{"compound": "the gas-phase protolysis Si(CH3)(N(CH3)2)(NH2)2 + NH3 → Si(N(CH3)2)(NH2)3 + CH4", "method": "transition-state theory with Eckart tunneling on CCSD(T)//ωB97X-D3(BJ)", "remark": "the same calculation in ωB97M-V missed its lab check on rates", "log10 of the high-pressure-limit rate constant (cm³ molecule⁻¹ s⁻¹) at 100 °C": -40.7, "log10 of the high-pressure-limit rate constant (cm³ molecule⁻¹ s⁻¹) at 200 °C": -35.2, "log10 of the high-pressure-limit rate constant (cm³ molecule⁻¹ s⁻¹) at 300 °C": -31.5, "log10 of the high-pressure-limit rate constant (cm³ molecule⁻¹ s⁻¹) at 400 °C": -28.9}
{"compound": "gas-phase addition MoO2Br2 + SiCl(CH3)3 → MoO(Si(CH3)3(O))Br2Cl", "method": "transition-state theory with Eckart tunneling on ωB97M-V//ωB97X-D3(BJ)", "remark": "not checked against measurements; may be far slower at low pressure", "log10 of the high-pressure-limit rate constant (cm³ molecule⁻¹ s⁻¹) at 100 °C": -28.2, "log10 of the high-pressure-limit rate constant (cm³ molecule⁻¹ s⁻¹) at 200 °C": -25.6, "log10 of the high-pressure-limit rate constant (cm³ molecule⁻¹ s⁻¹) at 300 °C": -23.8, "log10 of the high-pressure-limit rate constant (cm³ molecule⁻¹ s⁻¹) at 400 °C": -22.6}
{"compound": "vapor-phase conversion of TaH2I3 and SiH4 into TaH3I2 and SiH3I by exchange of ligands", "method": "transition-state theory with Eckart tunneling on PBE0-D3(BJ)//ωB97X-D3(BJ)", "remark": "not checked against measurements", "log10 of the high-pressure-limit rate constant (cm³ molecule⁻¹ s⁻¹) at 100 °C": -23.5, "log10 of the high-pressure-limit rate constant (cm³ molecule⁻¹ s⁻¹) at 200 °C": -21.4, "log10 of the high-pressure-limit rate constant (cm³ molecule⁻¹ s⁻¹) at 300 °C": -20.0, "log10 of the high-pressure-limit rate constant (cm³ molecule⁻¹ s⁻¹) at 400 °C": -19.0}
{"compound": "gas-phase abstraction reaction of Ti(CH3)Cl3 with SiH3 to give Ti(CH3)Cl2 and SiH3Cl", "method": "transition-state theory with Eckart tunneling on PW6B95-D3(BJ)//ωB97X-D3(BJ)", "remark": "not checked against measurements; overstated, as the saddle lies below the reactants", "log10 of the high-pressure-limit rate constant (cm³ molecule⁻¹ s⁻¹) at 100 °C": -12.0, "log10 of the high-pressure-limit rate constant (cm³ molecule⁻¹ s⁻¹) at 200 °C": -12.4, "log10 of the high-pressure-limit rate constant (cm³ molecule⁻¹ s⁻¹) at 300 °C": -12.6, "log10 of the high-pressure-limit rate constant (cm³ molecule⁻¹ s⁻¹) at 400 °C": -12.7}
{"compound": "vapor-phase conversion of Si(CH3)(OCH3)3 and Al(CH3)3 into Si(CH3)2(OCH3)2 and Al(CH3O)(CH3)2 by exchange of ligands", "method": "transition-state theory with Eckart tunneling on r2SCAN-D4//ωB97X-D3(BJ)", "remark": "not checked against measurements", "log10 of the high-pressure-limit rate constant (cm³ molecule⁻¹ s⁻¹) at 100 °C": -21.1, "log10 of the high-pressure-limit rate constant (cm³ molecule⁻¹ s⁻¹) at 200 °C": -20.1, "log10 of the high-pressure-limit rate constant (cm³ molecule⁻¹ s⁻¹) at 300 °C": -19.5, "log10 of the high-pressure-limit rate constant (cm³ molecule⁻¹ s⁻¹) at 400 °C": -19.0}
{"compound": "gas-phase oxidative addition of H2O at Rh(hfac)(CO)2 to form RhH(hfac)(OH)(CO)2", "system": "hfac: hexafluoroacetylacetonate", "method": "transition-state theory with Eckart tunneling on PW6B95-D3(BJ)//ωB97X-D3(BJ)", "remark": "the same calculation in ωB97M-V missed its lab check on rates; may be far slower at low pressure", "log10 of the high-pressure-limit rate constant (cm³ molecule⁻¹ s⁻¹) at 100 °C": -38.9, "log10 of the high-pressure-limit rate constant (cm³ molecule⁻¹ s⁻¹) at 200 °C": -33.4, "log10 of the high-pressure-limit rate constant (cm³ molecule⁻¹ s⁻¹) at 300 °C": -29.8, "log10 of the high-pressure-limit rate constant (cm³ molecule⁻¹ s⁻¹) at 400 °C": -27.2}
{"compound": "the gas-phase protolysis ScCl3 + CH3C(O)OH → Sc(CH3C(O)O)Cl2 + HCl", "method": "transition-state theory with Eckart tunneling on ωB97M-V//ωB97X-D3(BJ)", "remark": "this method missed its lab check on rates; in ωB97M-V at 300 °C it's limited by collisions, so only an upper bound; overstated, as the saddle lies below the reactants", "log10 of the high-pressure-limit rate constant (cm³ molecule⁻¹ s⁻¹) at 100 °C": -9.5, "log10 of the high-pressure-limit rate constant (cm³ molecule⁻¹ s⁻¹) at 200 °C": -9.4, "log10 of the high-pressure-limit rate constant (cm³ molecule⁻¹ s⁻¹) at 300 °C": -9.4, "log10 of the high-pressure-limit rate constant (cm³ molecule⁻¹ s⁻¹) at 400 °C": -9.4}
{"compound": "the gas-phase ligand exchange CrO2Cl2 + AlH(CH3)2 → CrH(O)2Cl + Al(CH3)2Cl", "method": "transition-state theory with Eckart tunneling on CCSD(T)//ωB97X-D3(BJ)", "remark": "not checked against measurements; one step's saddle wasn't found in DFT; overstated, as the saddle lies below the reactants; its basis overbinds saddles with such heavy atoms, so the barrier is probably too low", "log10 of the high-pressure-limit rate constant (cm³ molecule⁻¹ s⁻¹) at 100 °C": -12.8, "log10 of the high-pressure-limit rate constant (cm³ molecule⁻¹ s⁻¹) at 200 °C": -13.2, "log10 of the high-pressure-limit rate constant (cm³ molecule⁻¹ s⁻¹) at 300 °C": -13.5, "log10 of the high-pressure-limit rate constant (cm³ molecule⁻¹ s⁻¹) at 400 °C": -13.6}
{"compound": "gas-phase protolysis Rh(EtCp)(chd) + PH3 → Rh(PH2)(chd) + EtCpH", "system": "EtCpH: 1-ethylcyclopentadiene, chd: 1,3-cyclohexadiene", "method": "transition-state theory with Eckart tunneling on PBE0-D3(BJ)//ωB97X-D3(BJ)", "remark": "the same calculation in ωB97M-V missed its lab check on rates", "log10 of the high-pressure-limit rate constant (cm³ molecule⁻¹ s⁻¹) at 100 °C": -29.7, "log10 of the high-pressure-limit rate constant (cm³ molecule⁻¹ s⁻¹) at 200 °C": -25.0, "log10 of the high-pressure-limit rate constant (cm³ molecule⁻¹ s⁻¹) at 300 °C": -22.7, "log10 of the high-pressure-limit rate constant (cm³ molecule⁻¹ s⁻¹) at 400 °C": -21.3}
{"compound": "the gas-phase protolysis RhCl3 + PH3 → Rh(PH2)Cl2 + HCl", "method": "transition-state theory with Eckart tunneling on PW6B95-D3(BJ)//ωB97X-D3(BJ)", "remark": "the same calculation in ωB97M-V missed its lab check on rates; in ωB97M-V at 300 °C it's limited by collisions, so only an upper bound; a ground state's spin is unsure; needs a change of spin, so may be far slower; overstated, as the saddle lies below the reactants", "common logarithm of the limiting high-pressure second-order rate constant in cm³/(molecule·s) at 100 °C via the singlet pathway": -9.4, "common logarithm of the limiting high-pressure second-order rate constant in cm³/(molecule·s) at 200 °C via the singlet pathway": -9.3, "common logarithm of the limiting high-pressure second-order rate constant in cm³/(molecule·s) at 300 °C via the singlet pathway": -9.3, "common logarithm of the limiting high-pressure second-order rate constant in cm³/(molecule·s) at 400 °C via the singlet pathway": -9.3}
{"compound": "gas-phase oxygen transfer Ru(cymene) + N2O → RuO(cymene) + N2", "system": "cymene: p-cymene", "method": "transition-state theory with Eckart tunneling on ωB97M-V//ωB97X-D3(BJ) (ωB97X-V for some structures)", "remark": "this method missed its lab check on rates; needs a change of spin, so may be far slower; overstated, as the saddle lies below the reactants; a far lower saddle may exist", "log10 of the HPL rate coefficient (cm³ molecule⁻¹ s⁻¹) on the triplet PES at 100 °C": -12.7, "log10 of the HPL rate coefficient (cm³ molecule⁻¹ s⁻¹) on the triplet PES at 200 °C": -13.1, "log10 of the HPL rate coefficient (cm³ molecule⁻¹ s⁻¹) on the triplet PES at 300 °C": -13.3, "log10 of the HPL rate coefficient (cm³ molecule⁻¹ s⁻¹) on the triplet PES at 400 °C": -13.5}
{"compound": "reaction of HfCl4 with PH3 to form Hf(PH2)Cl3 and HCl in the gas phase", "method": "transition-state theory with Eckart tunneling on PBE0-D3(BJ)//ωB97X-D3(BJ)", "remark": "the same calculation in ωB97M-V missed its lab check on rates", "log10 of the high-pressure-limit rate constant (cm³ molecule⁻¹ s⁻¹) at 100 °C": -31.0, "log10 of the high-pressure-limit rate constant (cm³ molecule⁻¹ s⁻¹) at 200 °C": -27.1, "log10 of the high-pressure-limit rate constant (cm³ molecule⁻¹ s⁻¹) at 300 °C": -24.5, "log10 of the high-pressure-limit rate constant (cm³ molecule⁻¹ s⁻¹) at 400 °C": -22.6}
{"compound": "the gas-phase abstraction HfI4 + GeH3 → HfI3 + GeH3I", "method": "transition-state theory with Eckart tunneling on PBE0-D3(BJ)//ωB97X-D3(BJ)", "remark": "not checked against measurements; part of the path wasn't followed, so the barrier may be higher; strong spin-orbit coupling is left out", "log10 of the high-pressure-limit rate constant (cm³ molecule⁻¹ s⁻¹) at 100 °C": -19.6, "log10 of the high-pressure-limit rate constant (cm³ molecule⁻¹ s⁻¹) at 200 °C": -18.4, "log10 of the high-pressure-limit rate constant (cm³ molecule⁻¹ s⁻¹) at 300 °C": -17.5, "log10 of the high-pressure-limit rate constant (cm³ molecule⁻¹ s⁻¹) at 400 °C": -16.9}
{"compound": "the gas-phase ligand exchange Mo(CH2CHCH2)4 + SiH2Cl2 → Mo(CH2CHCH2)3Cl + SiH2ClCH2CHCH2", "method": "transition-state theory with Eckart tunneling on r2SCAN-D4//ωB97X-D3(BJ)", "remark": "not checked against measurements; part of the path wasn't followed, so the barrier may be higher", "log10 of the high-pressure-limit rate constant (cm³ molecule⁻¹ s⁻¹) at 100 °C": -30.7, "log10 of the high-pressure-limit rate constant (cm³ molecule⁻¹ s⁻¹) at 200 °C": -27.3, "log10 of the high-pressure-limit rate constant (cm³ molecule⁻¹ s⁻¹) at 300 °C": -25.0, "log10 of the high-pressure-limit rate constant (cm³ molecule⁻¹ s⁻¹) at 400 °C": -23.4}
{"compound": "gas-phase abstraction by NH2 from Cu(acetylacetonate)2, giving Cu(CH3C(O)CHC(CH2)O)(acetylacetonate) + NH3", "system": "acac: acetylacetonate", "method": "transition-state theory with Eckart tunneling on PW6B95-D3(BJ)//ωB97X-D3(BJ)", "remark": "not checked against measurements", "log10 of the high-pressure-limit rate constant (cm³ molecule⁻¹ s⁻¹) at 100 °C": -15.2, "log10 of the high-pressure-limit rate constant (cm³ molecule⁻¹ s⁻¹) at 200 °C": -14.8, "log10 of the high-pressure-limit rate constant (cm³ molecule⁻¹ s⁻¹) at 300 °C": -14.5, "log10 of the high-pressure-limit rate constant (cm³ molecule⁻¹ s⁻¹) at 400 °C": -14.2}
{"compound": "vapor-phase conversion of SiHCl3 and Ga(CH3)3 into SiCl3CH3 and GaH(CH3)2 by exchange of ligands", "method": "transition-state theory with Eckart tunneling on CCSD(T)//ωB97X-D3(BJ)", "remark": "not checked against measurements; its basis overbinds saddles with such heavy atoms, so the barrier is probably too low", "log10 of the high-pressure-limit rate constant (cm³ molecule⁻¹ s⁻¹) at 100 °C": -29.8, "log10 of the high-pressure-limit rate constant (cm³ molecule⁻¹ s⁻¹) at 200 °C": -26.7, "log10 of the high-pressure-limit rate constant (cm³ molecule⁻¹ s⁻¹) at 300 °C": -24.7, "log10 of the high-pressure-limit rate constant (cm³ molecule⁻¹ s⁻¹) at 400 °C": -23.3}